Simulation summary

Task: estimate the DFT (r2SCAN) result for an O dangling bond (backed by one Si) with added OH near the interface of SiO2 on the polar faces of 4H-SiC (3.3 Å deep in amorphous SiO2 measured from interface 1, SiO2 on the (0001) Si face of 4H-SiC) (remark: one site in one model; this method missed its lab check).
Answer: bond length O-H (q = 0) 0.978 Å, harmonic O-H stretch frequency at charge 0 3512 cm⁻¹, fundamental O-H stretch frequency (anharmonic), charge state 0 3281 cm⁻¹, O-D stretch frequency in the harmonic approximation, charge state 0 2557 cm⁻¹ and O-D local vibrational mode (LVM) frequency with anharmonic correction, charge state 0 2434 cm⁻¹

Q: What does DFT (r2SCAN) give for a Si dangling bond (backed by three Si, a centre of the Pb family) with added OH near the interface of SiO2 on pseudomorphic Si0.75Ge0.25(110) with the in-plane lattice constant of Si (0.8 angstroms inside the Si0.75Ge0.25 from interface 2) (remark: one site in one model; this method missed its lab check)?
A: The bond length O-H (q = 0) is 0.966 Å, the harmonic O-H stretch frequency at charge 0 is 3672 cm⁻¹, the fundamental O-H stretch frequency (anharmonic), charge state 0 is 3448 cm⁻¹, the O-D stretch frequency in the harmonic approximation, charge state 0 is 2673 cm⁻¹ and the O-D local vibrational mode (LVM) frequency with anharmonic correction, charge state 0 is 2555 cm⁻¹.

Task: estimate the DFT (r2SCAN) result for an O vacancy plus H close to the interface between Al2O3 and the cation-terminated (001) face of In0.5Ga0.5As (0.1 Å deep in In0.5Ga0.5As, from interface 1 at its cation-terminated top (001) face bordering Al2O3) (remark: one site in one model; the passivant doesn't stay bonded at the defect; this method missed its lab check).
Answer: bond length O-H (q = +1) 0.971 Å, harmonic O-H stretch frequency at charge +1 3645 cm⁻¹, fundamental O-H stretch frequency (anharmonic), charge state +1 3441 cm⁻¹, O-D stretch frequency in the harmonic approximation, charge state +1 2654 cm⁻¹ and O-D local vibrational mode (LVM) frequency with anharmonic correction, charge state +1 2546 cm⁻¹

Task: estimate the DFT (r2SCAN) result for Al on Ga's site with added H near the interface of amorphous Al2O3 on β-Ga2O3(-201) (7.0 Å into the β-Ga2O3 from interface 1) (remark: one site in one model; its depth differs with its charge; this method missed its lab check).
Answer: bond length O-H (q = +1) 1.044 Å, harmonic O-H stretch frequency at charge +1 2278 cm⁻¹, fundamental O-H stretch frequency (anharmonic), charge state +1 1611 cm⁻¹, O-D stretch frequency in the harmonic approximation, charge state +1 1658 cm⁻¹ and O-D local vibrational mode (LVM) frequency with anharmonic correction, charge state +1 1276 cm⁻¹

Task: estimate the DFT (r2SCAN) result for an O vacancy with added H near the interface of monoclinic HfO2(001) on amorphous SiO2 (0.7 Å into the monoclinic HfO2 from interface 1) (remark: one site in one model; the passivant doesn't stay bonded at the defect; its depth differs with its charge; this method missed its lab check).
Answer: bond length O-H (q = +3) 0.969 Å, harmonic O-H stretch frequency at charge +3 3667 cm⁻¹, fundamental O-H stretch frequency (anharmonic), charge state +3 3458 cm⁻¹, O-D stretch frequency in the harmonic approximation, charge state +3 2669 cm⁻¹ and O-D local vibrational mode (LVM) frequency with anharmonic correction, charge state +3 2559 cm⁻¹